DFT results

At the PBEsol level, the (110) surface of MgCuSn [F-43m] (6.5 Å film) shows an average nearest-neighbor distance of 2.622 Å, a separation of the film's two opposite outermost atomic planes of 4.478 Å and a shortest nearest-neighbor distance of 2.583 Å. At the PBEsol level, a neutral N-on-C antisite in Cs2LiIrC6N6 [Fm-3m] (32-atom cell) (remark: doubtful: the cell's symmetry or starting geometry may have kept it from a lower structure) shows an average outward displacement of the defect's nearest neighbors of 0.038 Å and a maximum atomic displacement in the host lattice of 0.190 Å. According to BLYP, the L10 iron palladium (110) surface [No. 123] (9.4 Å slab) has a workfunction of 4.0 eV. At the PBEsol level, monoclinic cobalt niobium oxide CoNbO4 [No. 12] shows a shortest nearest-neighbor distance of 1.789 Å. At the PBEsol level, a (100) slab of monoclinic PdPb2Sn2 intermetallic [No. 13] (6.0 Å slab) (remark: doubtful) shows a density of states N(E) averaged over approximately E_F ± 0.2 eV of 0.408 states/eV per atom. At the LDA level, a two-dimensional structure of monoclinic Bi2InSbTe3Se3 [No. 8] (number of layers: 2) shows a calculated bandgap energy of 0.3 eV. According to PBE, cubic zinc mercury sulfide ZnHg3S4 [No. 215] (remark: doubtful: the gap is so narrow that the bands may be crossed or inverted) has a calculated bandgap energy of 0.1 eV. According to PBE, a (010) slab of monoclinic InTe (indium monotelluride) [No. 12] (8.9 Å slab) has a CBM depth below vacuum of 4.4 eV. According to PW91, a two-dimensional structure of WSeTe (remark: doubtful) has a CBM depth below vacuum of 4.0 eV. According to PET-OMAD-S (machine-learned potential), neutral Li at an interstitial site in tetragonal PbGeSi14 [No. 111] (relative to the pure elements, supercell of 32 atoms) has a defect formation enthalpy ΔH_f of -0.1 eV. At the SevenNet-0 (machine-learned potential) level, substitutional F on the O site (site 3 of 3) in orthorhombic TiO2 (titanium dioxide) [No. 20] (1 of 24 replaced) shows an energy of substitution of 0.5 eV. At the PBEsol level, rhombohedral Ga2NAs [No. 160] shows a cell parameter a of 3.573 Å and a lattice parameter c of 18.06 Å. At the SevenNet-0 (machine-learned potential) level, Ce2BiO2 [I4/mmm] shows a ΔE_f of -2.6 eV atom⁻¹. According to PBEsol, substitutional Pt on the Cu site in cubic copper strontium hydride CuSrH3 [No. 221] (1 of 8 replaced) has a density of states N(E) averaged over approximately E_F ± 0.4 eV of 0.074 states/eV per atom. At the LDA level, substitutional Zr on the Sc site (site 1 of 2) in monoclinic scandium indium nitride Sc3In2N5 [No. 12] (1 of 9 replaced) (remark: doubtful: it includes the strain energy of another functional's geometry) shows an energy of substitution of 0.9 eV. According to r2SCAN, the 2H-silver cobalt oxide (11-20) surface [No. 194] (7.1 Å slab) has a specific surface energy of 1.7 J/m². At the r2SCAN level, a neutral Y vacancy in rhombohedral YInO3 (yttrium indium oxide) [No. 155] (relative to the pure elements, supercell of 30 atoms) shows a defect formation enthalpy ΔH_f of 14.2 eV. At the LDA level, rhombohedral scandium gallium fluoride ScGaF6 [No. 148] shows an electron band mass of 1.62 m0. At the PBE level, neutral Ga on the Al site in orthorhombic gallium aluminum nitride Ga2AlN3 [No. 36] (relative to the pure elements, supercell of 24 atoms) (remark: doubtful: it includes the strain energy of another functional's geometry) shows a defect formation enthalpy ΔH_f of 2.0 eV. According to HSE03, the rhombohedral lanthanum gold oxide LaAuO2 (11-20) surface [No. 166] (7.8 Å slab) has an IP of 5.1 eV. According to PBEsol+D3, substitutional Si on the Ga site in trigonal indium gallium aluminum arsenide InGaAlAs3 [No. 156] (1 of 4 replaced) (remark: doubtful) has a total magnetization of the cell of 0.323 Bohr magnetons and a largest local magnetic moment (spin contribution) of 0.036 Bohr magnetons. At the PBE level, a (100) slab of tetragonal HfZrAl6 intermetallic [No. 107] (6.0 Å slab) shows a density of states N(E) averaged over approximately E_F ± 0.2 eV of 0.674 states/eV per atom. According to EAM (force field), the MoSi2-type AlAu2 (001) surface (4.4 Å slab) has a specific surface energy of 1.4 J/m². At the PBEsol level, rhombohedral tin germanide SnGe9 [No. 160] shows a density of states N(E) averaged over approximately E_F ± 0.4 eV of 0.073 states/eV per atom.